Crystal; Space group; System; Functional; Result
HfThCl8; I-4m2, No. 119; -; r2SCAN+D3(BJ)-ATM; "minimum optical phonon frequency ω_min at the Γ point (imaginary modes negative) 27.56 cm-1; one-third of the trace of the high-frequency dielectric tensor 3.873; static refractive index n(0) averaged over directions 1.968; birefringence (ne − no) -0.124"
H3BOF4; P-1; at 4.5 GPa; HSE06+D3(BJ); minimum optical phonon frequency ω_min at the Γ point (imaginary modes negative) 97.00 cm-1
La2Pd2SiAs; P-6m2; -; PET-OMAD-S (machine-learned potential); minimum optical phonon frequency ω_min at the Γ point (imaginary modes negative) -37.11 cm-1
NaBe4As3; R-3m, No. 166; -; GGA-PBEsol; "minimum optical phonon frequency ω_min at the Γ point (imaginary modes negative) 59.95 cm-1; Tr(κL)/3 at room temperature 6.443 W/(m·K); κL perpendicular to c at room temperature 8.576 W/(m·K); κL along the c axis at room temperature 2.176 W/(m·K); orientation-averaged phonon thermal conductivity at room temperature for isotopically pure material 6.443 W/(m·K)"
Mg2CdTeO6; R3, No. 146; -; SevenNet-l3i5+D3(BJ) (machine-learned potential); minimum optical phonon frequency ω_min at the Γ point (imaginary modes negative) 105.1 cm-1
Ba2ICl3; Cm; -; r2SCAN+rVV10; minimum optical phonon frequency ω_min at the Γ point (imaginary modes negative) 25.61 cm-1
CO2; Pnma, No. 62; at 1 GPa; PET-OMAD-S+D3(BJ) (machine-learned potential); minimum optical phonon frequency ω_min at the Γ point (imaginary modes negative) 41.11 cm-1
Ti2Pt2NiCuAl2; P-4m2, No. 115; -; HSEsol; minimum optical phonon frequency ω_min at the Γ point (imaginary modes negative) 28.65 cm-1
MgAuPdZn; F-43m; -; MACE-MPA-0 (machine-learned potential); minimum optical phonon frequency ω_min at the Γ point (imaginary modes negative) 87.67 cm-1
Cd2Zn2Se3Te; Pm, No. 6; +6.75% shear strain between [001] and [010]; PET-OMAD-S (machine-learned potential); minimum optical phonon frequency ω_min at the Γ point (imaginary modes negative) 32.20 cm-1
BaSrB2Se5; P1, No. 1; -; MACE-MPA-0 (machine-learned potential); minimum optical phonon frequency ω_min at the Γ point (imaginary modes negative) 42.97 cm-1
LaBiAl2O6; R3, No. 146; -; GGA-PBEsol; "minimum optical phonon frequency ω_min at the Γ point (imaginary modes negative) 87.69 cm-1; one-third of the trace of the high-frequency dielectric tensor 5.630; static refractive index n(0) averaged over directions 2.373"